Simulation summary

the gas-phase reaction SiCl(CH3)3 + HOSiH2OSiH2OH → Si(CH3)3(OSiH2OSiH2OH) + HCl (second reactant: a molecular model of a pair of neighbouring silanols; surface modeled: silica) was studied in ωB97X-D3(BJ), where its Si-O distance (new bond, first product) equals 1.66 Å, its Mayer bond order of the new Si-O bond in the first product equals 1.02, its partial charge on the reaction-site silicon of the first product (Hirshfeld) equals 0.45 e, its distance between the newly bonded H and Cl atoms in the second product equals 1.28 Å and its H–Cl Mayer bond order in the second product (new bond) equals 0.99.
Within B3LYP-D4/C-PCM, the first transition state in the aqueous cleavage of the Si-O bond of Si(OSiH3)2(OH)-OSiH3 (a cluster model of SiO2) by OH⁻ with N(CH3)4⁺ (3 further explicit waters, etchant at 1 mol/L, its parts already together, associative path; at this point: Si-O forms and H transfer) is found to have a r(Si–O_leaving) of 1.669 Å, an abs(ν_imag) of 186 cm⁻¹, a r(Si–O, forming) of 2.407 Å and a ∠(incoming group···central atom–leaving group) of 176 degrees.